α-Al2O3 (R-3c), Ga on Al's site next to interstitial Cu, charge +2, spin 1/2, about C1 symmetry, nucleus: Cu with 6 O at 1.90 to 2.04 Å and 2 Al at 2.24 to 2.25 Å, part of the defect and with the most spin by r2SCAN on HSE06 geometries (remark: not checked against measurements) -> ⁶³Cu NQCC (eQV_zz/h) -110 MHz